With LDA, we obtain for O-deficient orthorhombic Pca2_1 HfO2 with uncompensated vacancies on 1.56% of the O sites (unclamped Hf32O63 supercell, homogeneous polarization inversion that interconverts the polar and nonpolar layers) (remark: not checked against measurements; another path to the same state is lower) an energy barrier for polarization reversal of 146.8 meV per formula unit.
Calculations on CHCHCHC* → CHCHC* + CH* on Al-terminated RuAl(100) with RPBE//rev-vdW-DF2 (remark: not checked against measurements) yield a reaction energy with each species adsorbed separately of 0.64 eV.